1. orthorhombic IrPtGe [Pnma], (101) surface: r2SCAN work function Φ 4.93 eV
2. orthorhombic antiperovskite Ca3PN, C dopant on a N site (C(N)): r²SCAN+rVV10, against HSE06's band edges donor energy level below the bottom of the conduction band 1.60 eV, acceptor charge transition level referenced to the VBM 1.18 eV, deepest defect level measured from the nearest band edge 0.89 eV
3. CuSe2Br [P21/c]: r²SCAN+rVV10 formation enthalpy -0.24 eV per atom
4. CsLi2Pt3 [P6/mmm], (0001) surface: PBE work function Φ 1.91 eV
5. orthorhombic Sc2Zr3IrPt2 [Ama2]: r2SCAN average volume per atom 19.6 Å³ per atom
6. trigonal YAgTe2 [P3m1], H interstitial (H(i)): the study of a defect in HSE06 (on r²SCAN's structures) EC − ED (HSE06) 1.10 eV, HSE06 defect acceptor level above the VBM 0.68 eV, min(ET − EV, EC − ET) for the deepest defect level in HSE06 0.68 eV
7. trigonal MgZrTeO6 [P321]: r2SCAN D_calc 5.38 g/cm3, decomposition energy (negative if stable) -26 meV/atom, cohesion energy 5.42 eV per atom
8. monoclinic MgCdF4 [P2/c]: r2SCAN self-trapped hole (STH) binding energy 1.17 eV, energy of the self-trapped hole level above the valence band maximum 3.25 eV
9. trigonal TlI2 [P-3m1]: r²SCAN+rVV10 magnetic moment 0.00 μB/atom
10. +1% strained Si surface made up of Cl-Si-Si-Br dimers: PBE steric and strain contribution to the energy 0.08 eV per dimer, electron removal energy 5.51 eV
11. orthorhombic Ba(BrO3)Br [Pnma]: r2SCAN D_calc 4.64 g/cm3, decomposition energy (negative if stable) 71 meV/atom, cohesion energy 3.42 eV per atom
12. cubic ThUAl4 [F-43m]: r2SCAN formation enthalpy -0.38 eV per atom
13. tetragonal SmIrSi [I41md], (112) surface: RPBE DFT (RPBE) adsorption energy for N* -0.82 eV
14. hexagonal LaNi3Zn2 [P6/mmm]: PBEsol D_calc 8.28 g/cm3, D(EF) 0.47 per eV per atom
15. orthorhombic InOF (indium oxyfluoride) [Fddd]: HSE06 calculated smallest valence-to-conduction band separation at the same k-point 3.67 eV
16. HfO2: monoclinic HfO2 with 1 O and 2 Ta added, and 2 Hf removed, in charge state +1, structure 980aeb: r2SCAN energy change from the start -2.28 eV
17. Rh2O3 [Pbcn], (211) surface: r2SCAN E_surf 1.96 J/m^2
18. hexagonal PtSeS [P63mc]: r²SCAN+D4 formation enthalpy -0.44 eV per atom
19. hexagonal Na2Ta3Se6 [P-62m], (0001) surface, alt. termination: PBE E_surf 0.54 J/m^2
20. monoclinic LiOH·H2O [C2/m]: rev-vdW-DF2 magnetic moment 0.00 μB/atom
21. CaYNi4 [F-43m]: PBE average volume per atom 15.4 Å³ per atom
22. tetragonal Dy2Tm3Pd2Tl [I-42m]: r2SCAN (remark: 4f moments left out; the magnetic order is undecided) site magnetic moment (max.) 0.05 Bohr magnetons, μ_0M_s 0.04 T, abs((N_↑ − N_↓)/(N_↑ + N_↓)) at EF 1 %
23. orthorhombic AcIr2B2 [Fddd], (111) surface: PBE E_surf 1.17 J/m^2
24. monoclinic HgCdO2 [C2/m], (11-1) surface: r²SCAN+rVV10 valence band maximum below the vacuum level 5.46 eV